First-principles data

r2SCAN gives Nb<sub>7</sub>C<sub>2</sub>N<sub>5</sub> (Immm, No. 71) (Immm-type order, 48% pairs of dissimilar atoms) a lattice parameter along the a axis of 3.136 Å, a lattice parameter b of 4.418 Å, a unit-cell edge length c of 22.07 Å, a ρ<sub>calc</sub> of 8.085 g/cm^3 and a mean NN distance of 2.186 Å.

PBEsol predicts that CrInTe<sub>4</sub> (chromium indium telluride) (P2/m, No. 10) (uniaxially strained by -1.5% along [010]) has a lattice parameter along the a axis of 5.778 Å, a lattice parameter b of 3.806 Å, a unit-cell edge length c of 7.476 Å, a ρ<sub>calc</sub> of 6.913 g/cm^3, a mean NN distance of 2.697 Å and a distance from tellurium to the closest atom in its first coordination shell of 2.623 Å.